Computed values

SiMe3(OMe) adsorbed on α-quartz SiO2(0001) with 9.7 geminal silanols per nm², non-dissociative adsorption, θ = 0.70 nm⁻² / r2SCAN+rVV10 / deformation energy of the surface 0.24 eV / deformation energy of the adsorbate 0.03 eV / interaction energy of the deformed adsorbate and surface -0.94 eV / nonlocal dispersion term of the adsorption energy -0.31 eV
SiMe4 adsorbed on Si(100)-(2×1), with one Cl on each dimer atom, non-dissociative adsorption, θ = 0.85 nm⁻² / r2SCAN+rVV10 / deformation energy of the surface 0.00 eV / deformation energy of the adsorbate 0.00 eV / interaction energy of the deformed adsorbate and surface -0.29 eV / nonlocal dispersion term of the adsorption energy -0.21 eV
TiCl4 adsorbed on aminated monoclinic HfO2(001), with 3.8 bridging NH2 and 3.8 bridging OH per nm², coverage 0.95 per nm², intact / r2SCAN+rVV10 (remark: the surface is metastable, as it has a lower form) / deformation energy of the surface 0.87 eV / deformation energy of the adsorbate 1.63 eV / interaction energy of the deformed adsorbate and surface -4.43 eV / nonlocal dispersion term of the adsorption energy -0.59 eV / zero-point energy change on adsorption 0.03 eV / highest harmonic wavenumber of the adsorbate 637 cm-1
pyridine adsorbed on amorphous Al2O3 with 7.2 OH per nm², non-dissociative adsorption, θ = 0.90 nm⁻² / r2SCAN+rVV10 (remark: one small patch, and a learned potential made the glass; the surface is metastable, as it has a lower form) / deformation energy of the surface 0.59 eV / deformation energy of the adsorbate 0.03 eV / interaction energy of the deformed adsorbate and surface -2.08 eV / nonlocal dispersion term of the adsorption energy -0.29 eV